{"formula": "Zn4In2AsPN8", "sg": "Pm, #6", "xc": "PET-MAD-S 1.6 (machine-learned potential)", "heat of formation [eV per atom]": -0.32}
{"formula": "LaRhSi2", "sg": "Cmcm", "xc": "r2SCAN", "remark": "doubtful: it includes the strain energy of another functional's geometry", "heat of formation [eV per atom]": -0.99}
{"formula": "CuInSbS4", "sg": "Imma, #74", "xc": "r2SCAN", "heat of formation [eV per atom]": -0.47}
{"formula": "CaAu2GaAl", "sg": "P4/nmm, #129", "xc": "HSE06", "remark": "doubtful: it includes the strain energy of another functional's geometry", "heat of formation [eV per atom]": -0.61}